Within r2SCAN+rVV10, Hf(OiPr)4 adsorbed on bare W(110) (coverage 0.67 per nm², intact) is found to have a shortest bond from adsorbate Hf to surface W of 2.77 Å, a shortest bond from adsorbate O to surface W of 2.08 Å, a largest Hf-O bond length change upon adsorption of 0.237 Å, a largest C-O bond length change upon adsorption of 0.037 Å and a largest C-H bond length change upon adsorption of 0.017 Å.